Calculated properties

We ran r2SCAN meta-GGA on SrAgGe (space group P-6m2) and found that its second-order elastic constant C11 is 115 GPa, its second-order elastic constant C12 is 34.4 GPa, its second-order elastic constant C13 is 38.7 GPa, its second-order elastic constant C33 is 38.6 GPa and its second-order elastic constant C44 is 29.5 GPa.

When SnPd6Sr2B (space group No. 166) is calculated with r2SCAN meta-GGA, the second-order elastic constant C11 is 142 GPa, the second-order elastic constant C12 is 64.4 GPa, the second-order elastic constant C13 is 77.8 GPa, the second-order elastic constant C33 is 149 GPa, the second-order elastic constant C44 is 33.9 GPa and the second-order elastic constant C14 is -9.3 GPa.

When Pd3Ba2P (space group No. 25) is calculated with r2SCAN meta-GGA, the second-order elastic constant C11 is 101 GPa, the second-order elastic constant C12 is 37.4 GPa, the second-order elastic constant C13 is 71.6 GPa, the second-order elastic constant C22 is 86.2 GPa, the second-order elastic constant C23 is 32.6 GPa and the second-order elastic constant C33 is 112 GPa.

We ran r2SCAN meta-GGA on Lu2O4 (space group No. 12) and found that its second-order elastic constant C11 is 297 GPa, its second-order elastic constant C12 is 146 GPa, its second-order elastic constant C13 is 121 GPa, its second-order elastic constant C22 is 250 GPa, its second-order elastic constant C23 is 126 GPa and its second-order elastic constant C33 is 242 GPa.

When Mg3MnO2(BO3)2 (space group C2/m) is calculated with r²SCAN+U, the second-order elastic constant C11 is 290 GPa, the second-order elastic constant C12 is 64.5 GPa, the second-order elastic constant C13 is 96.7 GPa, the second-order elastic constant C22 is 271 GPa, the second-order elastic constant C23 is 82.3 GPa and the second-order elastic constant C33 is 385 GPa.

We ran r2SCAN meta-GGA on VAg5S4F2 (space group No. 38) and found that its second-order elastic constant C44 is 15.2 GPa, its second-order elastic constant C55 is 2.3 GPa and its second-order elastic constant C66 is 2.4 GPa.

We ran r2SCAN meta-GGA on Ti2Sc2Sb2N (space group No. 139) and found that its second-order elastic constant C11 is 182 GPa, its second-order elastic constant C12 is 61.5 GPa, its second-order elastic constant C13 is 52.3 GPa, its second-order elastic constant C33 is 221 GPa, its second-order elastic constant C44 is 37.0 GPa and its second-order elastic constant C66 is 67.2 GPa.

When Ba2Al3O6F (space group P-1) is calculated with r2SCAN meta-GGA, the second-order elastic constant C45 is 4.6 GPa, the second-order elastic constant C46 is -2.1 GPa and the second-order elastic constant C56 is 0.6 GPa.

When beta-ZnP2O6 is calculated with r2SCAN meta-GGA, the second-order elastic constant C11 is 84.1 GPa, the second-order elastic constant C12 is 23.0 GPa, the second-order elastic constant C13 is 16.7 GPa, the second-order elastic constant C22 is 73.0 GPa, the second-order elastic constant C23 is 13.6 GPa and the second-order elastic constant C33 is 56.9 GPa.

We ran r2SCAN meta-GGA on MoW5V6 (space group No. 71) and found that its second-order elastic constant C11 is 333 GPa, its second-order elastic constant C12 is 187 GPa, its second-order elastic constant C13 is 244 GPa, its second-order elastic constant C22 is 393 GPa, its second-order elastic constant C23 is 186 GPa and its second-order elastic constant C33 is 331 GPa.

When PtLa6P2Se3 (space group No. 12) is calculated with r²SCAN+rVV10, the second-order elastic constant C11 is 120 GPa, the second-order elastic constant C12 is 39.3 GPa, the second-order elastic constant C13 is 44.5 GPa, the second-order elastic constant C22 is 122 GPa, the second-order elastic constant C23 is 65.7 GPa and the second-order elastic constant C33 is 114 GPa.

We ran r²SCAN+rVV10 on C7H5NO5 (space group No. 2) and found that its second-order elastic constant C24 is 14.0 GPa, its second-order elastic constant C25 is -5.9 GPa, its second-order elastic constant C26 is -13.2 GPa, its second-order elastic constant C34 is 14.4 GPa, its second-order elastic constant C35 is 5.6 GPa and its second-order elastic constant C36 is -1.0 GPa.